Task: estimate the PBEsol on r2SCAN+rVV10 geometries result for a free-standing (110) film of 6 cation layers cut from rutile (P42/mnm) TiO2 (2×1 cell, bare, doped with 1 Zn for Ti and 1 O vacancy per 38 Å² cell, dopants in the outermost cation layer) (remark: the same calculation in r2SCAN+rVV10 missed its lab check).
Answer: segregation energy from the film's middle (negative if favorable) -0.265 eV per Zn